Calculations on GeSi2O6 (C2) with DFT-r2SCAN yield a ΔHf of -2.60 eV atom⁻¹.

Calculations on ordered Hg0.5Zn0.5O (R-3m, #166) with DFT-r2SCAN yield a ΔHf of -0.96 eV atom⁻¹.

With r2SCAN+rVV10, we obtain for Cr2Te2Se (R-3m, #166) a ΔHf of -0.53 eV atom⁻¹.

Calculations on KNbTe2 (P63/mmc, #194) with DFT-r2SCAN yield a ΔHf of -0.78 eV atom⁻¹.